DFT results

[Ce(C2O4)2(H2O)5] species in an aqueous medium, capped square antiprismatic, singlet, ligand bound by 4 carboxyl O; ligand, in any protonation state: oxalate / B3LYP-D4/C-PCM with no outer waters / min. Ce–O bond length (ligand carboxyl O): 2.314 Å / maximum Ce–O(carboxyl) bond distance: 2.338 Å / shortest Ce–O(aqua) bond length: 2.531 Å / longest Ce–O(H2O) bond: 2.575 Å
monoclinic zirconium dioxide, Cl–Si complex (Cl_{O}–Si_{Zr}), charge 0, spin 1/2, on the O site with 3 Zr at a mean 2.09 Å, about C1 symmetry, nucleus: Zr with 6 O at 2.11 to 2.30 Å and 1 Cl at 2.54 Å, with the most spin / PBEsol on HSE06 geometries (remark: this charge is never the stable one) / N↑ − N↓ in the atom's Voronoi cell: 0.262 electrons